Formula	Case	Functional	Remark	log10(net TOF / s⁻¹) at 150 °C, without competing reactions	log10(net TOF / s⁻¹) at 250 °C, without competing reactions	log10(net TOF / s⁻¹) at 350 °C, without competing reactions
Ru (0001), bare	reaction Hf(NMe2)4 → C8H23HfN4* + H* (by C-H scission; Hf(NMe2)4 = tetrakis(dimethylamido)hafnium) at a full inhibitor layer of hexafluoroacetylacetone (enol) (bound by Hhfac → C5HO2F6* + ½ H2; 2.5 per nm²), less one molecule per cell,, 10 Pa gas pressure, 1.57 nm² cell	transition-state theory on optB88-vdW//r2SCAN+rVV10	not checked against measurements; assumes that the H is carried off; with estimated vibrations	4.1	4.1	4.0